Computed values

* Ca₄LaYN₄ [P2/m, #10]: r2SCAN+SOC (remark: doubtful: it includes the strain energy of another functional's geometry) E_mix (ref. Ca₂LaN₂ and Ca₂YN₂, both R3̄m) 16.33 meV atom⁻¹